Simulation summary

formula  symmetry  method  computed band gap [eV]
Au2 Mg3 Sn1  P-3m1  r2SCAN meta-GGA  0.00
Ruddlesden-Popper SrLa₂Al₂O₇  -  HSE06 hybrid DFT  4.38